We ran r2SCAN+rVV10 on a coherent periodic TiO2/ZrO2 multilayer in the anatase structure with (001)-oriented layers (5 and 1 cation planes in turn, stress-free, space group C2, the ideal anatase cell's axes a ≤ b) (remark: not checked against measurements; functionals disagree on whether it's polar) and found that its avg. Ti polar shift ∥ a is 0.007 Å, its average polar displacement of Ti along b is 0.007 Å and its average Ti polar off-centering along c is 0.000 Å.
We ran DFT (PBEsol) on Ruddlesden-Popper Sr5Ti4O13 with 4 Ba for Sr in 2 formula units (lowest arrangement found, stress-free, space group Fmm2, the ideal Ruddlesden-Popper cell's axes a ≤ b) (remark: not checked against measurements; functionals disagree on how polar it is; includes local shifts around the defects) and found that its avg. Ti polar shift ∥ a is 0.050 Å, its average polar displacement of Ti along b is 0.050 Å and its average Ti polar off-centering along c is 0.000 Å.